DFT results

rhombohedral PbSnO3 (R32) by PBE -> D_calc 8.102 g/cm^3, mean distance to the closest neighbouring atom 2.178 Å, lattice constant a 5.948 Å, unit-cell edge length c 15.01 Å, average of the 6 shortest interatomic distances from the Pb site 2.597 Å [expt.: PbSnO3 (phase not stated): density = 8.1 g/cm³]
NaBiS2 (P4/mmm) by PBE -> D_calc 5.278 g/cm^3, mean distance to the closest neighbouring atom 2.779 Å, lattice constant a 4.094 Å, unit-cell edge length c 5.559 Å, average of the 6 shortest interatomic distances from the S site 2.856 Å